{"compound": "an O vacancy with added H near the interface of amorphous La2O3 on amorphous SiO2", "system": "0.3 Å into the amorphous SiO2 from interface 1", "method": "r2SCAN meta-GGA", "remark": "one site in one model; not checked against measurements", "binding energy (positive if bound) relative to interstitial H 3.5 Å into the amorphous SiO2 (Fermi level at mid-gap of amorphous La2O3) [eV]": 1.45}